{"formula": "hydroxylated m-ZrO2(-111) (2.3 terminal OH, 2.3 bridging OH and 2.3 H2O per nm²)", "case": "reaction O-H* + Ti(NMe2)4 → O-Ti(NMe2)3* + HNMe2 (first ligand exchange), A = 1.33 nm² per surface cell", "xc": "r2SCAN+rVV10", "remark": "not checked against measurements", "adsorption energy before reaction (negative if bound) [eV]": -1.02, "overall reaction energy, from separated reactants to separated products [eV]": -1.27, "reaction energy at the most stable site found, from separated reactants to separated products [eV]": -2.22, "reaction energy from separated reactants to adsorbed products, before desorption [eV]": -1.41, "desorption energy E_des (gaseous product) [eV]": 0.14}
{"formula": "hydroxylated (-111) surface of monoclinic HfO2 (2.3 terminal OH/nm², 2.3 bridging OH/nm², 2.3 H2O/nm²)", "case": "C atom (bonded to H and 2 C) of intact adsorbed acetylacetone (enol), at a coverage of 0.76/nm²", "xc": "r2SCAN ΔSCF on r2SCAN+rVV10 geometries", "remark": "its lab check passed, but had no case like this; at best metastable, as a reacted form is lower", "C 1s binding energy (referenced to the vacuum level of the adsorbate-free surface, calibrated to one measured line) [eV]": 290.37}
{"formula": "zincblende cadmium telluride", "case": "pair made of a Te-site vacancy and Cd-site Na (V(Te)–Na(Cd)), charge +1, atom: Te with 3 Cd at 2.79 to 2.81 Å and 1 Na at 2.95 Å, 3.0 Å from the defect", "xc": "r2SCAN ΔSCF", "remark": "such values missed their lab check, which had only other elements", "Te 3d XPS chemical shift relative to the defect-free host [eV]": -0.13, "Te 3d BE shift due to initial-state effects, relative to the perfect lattice [eV]": -0.23, "final-state term of the Te 3d CLS (referenced to the defect-free bulk) [eV]": 0.10}
{"formula": "complexation equilibrium [Sr(H2O)9]²⁺ + C4H4O6²⁻ ⇌ [Sr(C4H4O6)(H2O)6] + 3 H2O in water", "case": "ligand, in any protonation state: L-tartrate", "xc": "PBE0-D3(BJ)/SMD//B3LYP-D4 with no outer waters", "remark": "the same calculation in ωB97M-V/SMD missed its lab check; the method's mean absolute error on like measurements is 10.0 log units", "log K for binding at 25 °C": 5.5}
{"formula": "pyridine adsorbed on bare anatase TiO2(001)", "case": "adsorbed as the whole molecule, 0.78 per square nanometre", "xc": "r2SCAN+rVV10", "remark": "the real surface's reconstruction is left out; the surface is metastable, as it has a lower form; a bond of the surface opens", "Bader net charge on the adsorbed molecule or its fragments [e]": 0.13, "ΔE_vac on adsorption [eV]": -0.69}
{"formula": "aqueous conversion of [Zn(C4H13N3)(H2O)3]²⁺ (octahedral, singlet, ligand bound by 3 amine N) to [Zn(C4H13N3)(H2O)2]²⁺ (trigonal bipyramidal, singlet, ligand bound by 3 amine N)", "case": "balanced by liquid water; ligand, in any protonation state: diethylenetriamine", "xc": "PBE0-D3(BJ)/SMD//B3LYP-D4 with no outer waters", "remark": "not checked against measurements", "ΔG° at 25 °C [kJ mol⁻¹]": -13.9}
{"formula": "Bi impurity at the fcc-Cu Σ13(320)[001] STGB", "case": "replacing the most tightly squeezed copper atom, one solute atom for every 0.69 nm²", "xc": "r2SCAN", "remark": "this method missed its lab check", "segregation energy relative to a substitutional site in bulk Cu (negative = favorable segregation) [eV]": -0.31}
{"formula": "initially unpassivated, dimerized silicon (100) in the buckled p(2×2) structure, after adsorbing 1.7 sulfur atoms per nm²", "case": "reaction H2S(g) → S(surface) + H2(g), surface area of 1.18 nm² per cell", "xc": "HSE06//r2SCAN+rVV10", "remark": "r2SCAN+rVV10 missed its lab check on metals", "avg. reaction energy, zero to current coverage [eV]": -1.50}